Simulation summary

ZnAuAgSiTe4 (space group No. 82) was studied in rev-vdW-DF2, where its highest zone-centre vibration of the computed cell equals 316.1 cm⁻¹ and its energy of mixing from Au2ZnSiTe4 and Ag2ZnSiTe4 in the I-42m structure equals 0.804 meV/atom. CdZn2Se3 (space group No. 36) was studied in DFT (PBEsol), where its highest zone-centre vibration of the computed cell equals 219.6 cm⁻¹ and its energy of mixing from CdSe and ZnSe in the P63mc structure equals 2.152 meV/atom. Within r2SCAN meta-GGA, Ga2MgSe2STe (space group No. 1) is found to have a highest zone-centre vibration of the computed cell of 333.3 cm⁻¹ and an energy of mixing from MgGa2Se3Te and MgGa2S3Te in the P1 structure of 3.281 meV/atom. ZnHg2MgO4 (space group No. 8) was studied in r2SCAN meta-GGA, where its highest zone-centre vibration of the computed cell equals 558.8 cm⁻¹. Be4TeS3 (space group No. 6) was studied in HSE06+D3, where its highest zone-centre vibration of the computed cell equals 658.3 cm⁻¹ and its energy of mixing from BeTe and BeS in the R-3m structure equals 48.28 meV/atom. InCr4 (space group No. 2) was studied in MACE-MPA-0 (machine-learned potential), where its highest zone-centre vibration of the computed cell equals 229.2 cm⁻¹. AlOsCl6 (space group No. 166) was studied in r2SCAN meta-GGA (remark: not the ground state; doubtful: the run may have ended in a false, metastable or unconverged electronic or spin state), where its highest zone-centre vibration of the computed cell equals 433.8 cm⁻¹. Within HSE06 hybrid DFT, Ba2SrSc4O9 (space group R-3m) is found to have a highest zone-centre vibration of the computed cell of 754.8 cm⁻¹. CuSrLiCl5F (space group No. 1) was studied in HSE06 hybrid DFT, where its highest zone-centre vibration of the computed cell equals 369.8 cm⁻¹, its largest spin moment on one atom equals 0.924 μB and its energy of mixing from LiSrCuF6 and LiSrCuCl6 in the P312 structure equals 2.391 meV/atom. Within DFT (PBEsol), Li4Sr3Sn2N6 (space group C2/m) is found to have a highest zone-centre vibration of the computed cell of 700.2 cm⁻¹. TiHfMg2O6 (space group No. 146) was studied in r2SCAN meta-GGA, where its highest zone-centre vibration of the computed cell equals 692.6 cm⁻¹ and its energy of mixing from MgTiO3 and MgHfO3 in the R-3 structure equals 4.634 meV/atom. Within r2SCAN meta-GGA, AlGaCdSTeSe2 (space group No. 1) is found to have a highest zone-centre vibration of the computed cell of 410.3 cm⁻¹ and an energy of mixing from CdGaAlSSe3 and CdGaAlSTe3 in the P1 structure of 8.431 meV/atom. Al2AgCuO4 (space group No. 82) was studied in r2SCAN meta-GGA, where its highest zone-centre vibration of the computed cell equals 808.3 cm⁻¹. Within rVV10, La2Se2S (space group No. 166) is found to have a highest zone-centre vibration of the computed cell of 218.2 cm⁻¹. Within r2SCAN meta-GGA, CuAgZnSnS4 (space group I-4) is found to have a highest zone-centre vibration of the computed cell of 334.7 cm⁻¹ and an energy of mixing from Cu2ZnSnS4 and Ag2ZnSnS4 in the I-42m structure of 5.884 meV/atom. Within DFT (PBEsol), Ba2AlTaO6 (barium aluminum tantalate) (space group No. 225) is found to have a highest zone-centre vibration of the computed cell of 777.0 cm⁻¹, a shear modulus (Hill average) of 104.9 GPa, a Young's modulus (Hill average) of 262.6 GPa, an elastic constant C11 of 276.8 GPa, an elastic constant C12 of 125.9 GPa and an elastic constant C44 of 130.8 GPa. Within PET-OMat-S (machine-learned potential), CuPtNb2 (space group No. 12) is found to have a highest zone-centre vibration of the computed cell of 247.6 cm⁻¹. H6O2ICl (space group No. 160) was studied in r2SCAN+D3(BJ), where its highest zone-centre vibration of the computed cell equals 3023 cm⁻¹ and its energy of mixing from H3OI and H3OCl in the R3m structure equals 6.649 meV/atom. Within r2SCAN meta-GGA, M-fergusonite lutetium orthoniobate is found to have a highest zone-centre vibration of the computed cell of 812.0 cm⁻¹. B3 magnesium monosulfide was studied in CHGNet 0.3.0 (machine-learned potential), where its highest zone-centre vibration of the computed cell equals 230.6 cm⁻¹. TiCu3 (space group Pm-3m) was studied in EAM (force field), where its highest zone-centre vibration of the computed cell equals 304.9 cm⁻¹. Within HSE06 hybrid DFT, AgKCsSb (space group No. 40) is found to have a highest zone-centre vibration of the computed cell of 184.7 cm⁻¹. InSc3N4 (space group No. 215) was studied in AM05, where its highest zone-centre vibration of the computed cell equals 612.4 cm⁻¹ and its energy of mixing from InN and ScN in the F-43m structure equals -3.388 meV/atom. CrSe2 (space group Cmcm) was studied in rVV10, where its highest zone-centre vibration of the computed cell equals 377.5 cm⁻¹.